First-principles data

At the DFT (r2SCAN) level, Pd8CuAs2 (Cm, no. 8) shows a mean Bader charge on palladium atoms of -0.09 e, a mean Bader charge on copper atoms of 0.26 e and a mean Bader charge on arsenic atoms of 0.24 e.
At the r²SCAN+rVV10 level, C12H17PS3 (P21, no. 4) shows a mean Bader charge on carbon atoms of -0.21 e, a mean Bader charge on hydrogen atoms of 0.06 e, a mean Bader charge on phosphorus atoms of 2.60 e and a mean Bader charge on sulfur atoms of -0.39 e.
At the DFT (r2SCAN) level, PtAlSn (F-43m, no. 216) shows a mean Bader charge on platinum atoms of -2.53 e, a mean Bader charge on aluminum atoms of 1.90 e and a mean Bader charge on tin atoms of 0.63 e.
According to DFT (r2SCAN), Nb3W (Fm-3m, no. 225) has a mean Bader charge on niobium atoms of 0.35 e and a mean Bader charge on tungsten atoms of -1.05 e.
According to DFT (r2SCAN), CrPd4PtP (P4/mmm) has a mean Bader charge on chromium atoms of 1.05 e, a mean Bader charge on palladium atoms of -0.11 e, a mean Bader charge on platinum atoms of -0.71 e and a mean Bader charge on phosphorus atoms of 0.10 e.
According to r²SCAN+rVV10, C20H24Cl4N6Zn2 (P-1) has a mean Bader charge on nitrogen atoms of -1.34 e, a mean Bader charge on hydrogen atoms of 0.09 e, a mean Bader charge on zinc atoms of 1.18 e, a mean Bader charge on carbon atoms of 0.31 e and a mean Bader charge on chlorine atoms of -0.68 e.
At the DFT (r2SCAN) level, LaAu2GaAl4 (P4/nmm, no. 129) shows a mean Bader charge on lanthanum atoms of 1.54 e, a mean Bader charge on gold atoms of -3.21 e, a mean Bader charge on gallium atoms of -1.52 e and a mean Bader charge on aluminum atoms of 1.60 e.
According to DFT (r2SCAN), Ca2Ni3PtP4 (P-4m2, no. 115) has a mean Bader charge on calcium atoms of 1.40 e, a mean Bader charge on nickel atoms of 0.00 e, a mean Bader charge on platinum atoms of -0.64 e and a mean Bader charge on phosphorus atoms of -0.54 e.
According to DFT (r2SCAN), Li2Cu2NpSe4 (C2/m, no. 12) has a mean Bader charge on lithium atoms of 0.91 e, a mean Bader charge on copper atoms of 0.34 e, a mean Bader charge on neptunium atoms of 1.83 e and a mean Bader charge on selenium atoms of -1.08 e.
At the r²SCAN+rVV10 level, MgZnSn2As4 (I-4) shows a mean Bader charge on magnesium atoms of 1.59 e, a mean Bader charge on zinc atoms of 0.59 e, a mean Bader charge on tin atoms of 0.83 e and a mean Bader charge on arsenic atoms of -0.96 e.
At the DFT (r2SCAN) level, ZrTi2Fe (P4/mmm, no. 123) shows a mean Bader charge on zirconium atoms of -0.05 e, a mean Bader charge on titanium atoms of 0.78 e and a mean Bader charge on iron atoms of -1.52 e.
According to r²SCAN+U+rVV10, Rb3MnCl7 (P4/mbm, no. 127) has a mean Bader charge on rubidium atoms of 0.88 e, a mean Bader charge on manganese atoms of 1.67 e and a mean Bader charge on chlorine atoms of -0.61 e.